Formula, Symmetry, Method, Refractive index extrapolated to infinite wavelength, Electronic dielectric constant, n(589 nm), Long-wavelength birefringence, Optical birefringence at 589 nm, V_d
MnHfAs2O8, I-4m2, r2SCAN+U shifted to the HSE06 gap, 1.89, 3.59, 1.92, 0.110, 0.114, 46